DFT results

## In₄PAsSb₂ in C2, #5
PET-OMat-S (machine-learned potential) results
energy of formation: -0.14 eV/atom

## Hg₄CdS₃Te₂ in Imm2, #44
PET-OMAD-S (machine-learned potential) results
energy of formation: -0.21 eV/atom

## ReWNb₂S₈ in Pm, #6
SG4 results
remark: doubtful: it includes the strain energy of another functional's geometry
energy of formation: -0.96 eV/atom

## Sr₂TeI₂ in R3̄m, #166
DFT-LDA results
energy of formation: -1.96 eV/atom

## CaSbO₃ in C2/m, #12
GGA-PBEsol results
energy of formation: -2.13 eV/atom

## In₂Cu₃ in Cmce, #64
BEEF-vdW results
remark: doubtful: it includes the strain energy of another functional's geometry
energy of formation: 0.07 eV/atom

## Li2Nb2SeS5 in Cm
GGA-PBEsol results
energy of formation: -1.09 eV/atom

## SnBa₂OS₃ in Immm, #71
SevenNet-0+D3(BJ) (machine-learned potential) results
energy of formation: -1.74 eV/atom

## RuW₂Ta₃ in Cmmm, #65
optB88-vdW results
remark: doubtful: it includes the strain energy of another functional's geometry
energy of formation: -0.23 eV/atom

## LaGaPBi in C222₁, #20
PET-MAD-S 1.6 (machine-learned potential) results
energy of formation: -0.77 eV/atom

## Al₃Co₅ in Cmmm, #65
GGA-PBEsol results
energy of formation: -0.40 eV/atom

## PdGeSe₄ in P2/m, #10
MS1 results
remark: doubtful: it includes the strain energy of another functional's geometry
energy of formation: -0.24 eV/atom

## PtRh₂Sc₃ in P4/mmm, #123
HSE06 hybrid DFT results
energy of formation: -1.30 eV/atom

## InAsS₃Se in P1, #1
r2SCAN meta-GGA results
energy of formation: -0.31 eV/atom

## Ti4Fe in I4/m
LAK results
remark: doubtful: it includes the strain energy of another functional's geometry
energy of formation: 0.06 eV/atom

## Cd₂SnPb₃Te₆ in P3̄m1, #164, P-3m1 order with 17% unlike pairs
HSE06 hybrid DFT results
energy of formation: -0.40 eV/atom